| Formula | Space group | System | Theory | Remark | Result | experiment |
|---|---|---|---|---|---|---|
| BaGe$_{2}$I$_{6}$ | R-3m, #166 | - | rev-vdW-DF2 | doubtful: it includes the strain energy of another functional's geometry | heat of formation -1.1 eV per atom | - |
| In2Sb2S3Te3 | R-3m | on the lattice of Bi2Sb2S3Te3 | optB88-vdW | doubtful | DOS within ~0.2 eV of E$_{F}$ 0.259 states/eV per atom | - |
| WRuCoNi | Pmmm, #47 | +3% biaxial strain in the (001) plane, other dimensions held | PBEsol+DMFT | - | largest local d moment surviving at long times in the paramagnet 0.481 Bohr magnetons; max. instantaneous d moment 1.540 Bohr magnetons; effective mass enhancement 1.633 | - |
| monoclinic hafnium oxide | P2$_{1}$/c, #14 | - | r2SCAN+D3(BJ)-ATM | - | static relative permittivity 17 | static permittivity 17 (monoclinic) |
| Ga2Al5As5Sb2 | R3m | - | vdW-DF-cx | doubtful: it includes the strain energy of another functional's geometry | heat of formation -0.4 eV per atom | - |
| zinc monoarsenide (ZnAs) | P-1, #2 | on the lattice of ZnP | DFT-LDA | - | DOS within ~0.2 eV of E$_{F}$ 0.051 states/eV per atom | - |
| NaCu$_{3}$O$_{2}$ | P-3m1, #164 | - | DFT (PBEsol) | - | lowest zone-center optical phonon frequency (negative if imaginary) -40.33 cm-1 | - |
| ordered Sn$_{1.5}$Si$_{1.5}$Pb | P3m1, #156 | - | SCAN+rVV10 | - | heat of formation 0.3 eV per atom | - |
| GaAl5P6 | P-4m2 | at 3 GPa | DFT (PBEsol) | - | lowest zone-center optical phonon frequency (negative if imaginary) 75.71 cm-1; κ$_{l}$,avg (300 K) 42.01 W/(m K); lattice thermal conductivity κ$_{⊥}$ (normal to c) at 300 K 47.19 W/(m K); κ$_{L}$ along the c axis at 300 K 31.63 W/(m K); direction-averaged lattice contribution to the thermal conductivity at 300 K with every element isotopically pure 42.46 W/(m K) | - |
| Hf$_{3}$Te$_{2}$ | I4/mmm, #139 | - | rVV10 | without LO-TO splitting | ω$_{max}$(Γ) 163 cm-1 | - |
| SnHfSi$_{2}$O$_{8}$ | C2/m, #12 | - | PET-OMAD-S (machine-learned potential) | - | mean atomic volume 10 Å³/atom | - |
| AgScSnO4 | I-4 | - | DFT (PBEsol) | - | static relative permittivity 9 | - |
| fluorine (F) | Fmmm, #69 | at 2 GPa | rVV10 | - | lowest zone-center optical phonon frequency (negative if imaginary) -62.14 cm-1 | - |
| zinc silicate (Zn$_{2}$SiO$_{4}$) | I-42m, #121 | - | DFT (PBEsol) | without LO-TO splitting | ω$_{max}$(Γ) 892 cm-1 | - |
| monoclinic Cs4H4TeSSe2 | Cm, monoclinic | - | DFT (PBEsol) | - | lowest zone-center optical phonon frequency (negative if imaginary) 13.81 cm-1; average high-frequency dielectric constant 3.257; directionally averaged long-wavelength refractive index 1.805 | - |
| Ta3W2Nb | P4/mmm | - | PET-OMat-S (machine-learned potential) | without LO-TO splitting | ω$_{max}$(Γ) 200 cm-1 | - |
| Fr$_{2}$WOCl$_{5}$ | I4mm, #107 | +2% biaxial strain in the (001) plane | r2SCAN meta-GGA | - | unit-cell edge length a 7.393 Å; cell parameter along the c axis 10.58 Å; density ρ 4.726 g/cm^3; mean nearest-neighbour distance 2.553 Å; lattice strain Δd/d$_{0}$ of the (001) planes -1.811 % | - |
| SrTe | F-43m | - | PBEsol on HSE06 bands+SOC | - | orientation-averaged electron mobility at 300 K 87.98 cm²/(V s) | - |
| K$_{2}$SrSnTe$_{4}$ | I-42m, #121 | +1.5% uniaxial strain along [100], other dimensions held | HISS+SOC | - | computed E$_{g}$^dir 1.921 eV | - |
| CsRbSn$_{2}$F$_{6}$ | Amm2, #38 | - | HSE06 hybrid DFT | - | mean atomic volume 24 Å³/atom | - |
| RhTeS$_{2}$ | C2/m, #12 | - | PET-OMat-S (machine-learned potential) | - | Hill shear modulus 17.61 GPa; polycrystalline Young's modulus (Hill) 49.43 GPa; Hill-averaged Poisson ratio 0.404; longitudinal acoustic velocity (polycrystalline average) 4.370 km s⁻¹; polycrystalline shear wave velocity 1.757 km s⁻¹; Debye temperature derived from elastic moduli 213.2 K | - |
| open-framework silicon (Si24) | Cmcm, #63 | +0.8% uniaxial strain along [010] | GFN1-xTB (tight binding) | - | lowest zone-center optical phonon frequency (negative if imaginary) 47.19 cm-1 | - |
| Na$_{2}$AlInH$_{8}$ | Amm2, #38 | - | DD-RSH-CAM | - | computed E$_{gap}$ 7.3 eV | - |
| YTaO4 | P4/nbm | - | r2SCAN meta-GGA | doubtful | hole effective mass (harmonic mean over directions) 6.105 m_e | - |